First-principles data

Crystal & Space group & Case & Theory & Energy relative to the unstrained cell [meV/atom] & Mean in-plane stress, positive in tension [GPa] \\
\hline
MoN2 & P-6m2 & +0.75% biaxial strain in the (0001) plane & MACE-MPA-0+D3(BJ) (machine-learned potential) & 1.467 & 3.250 \\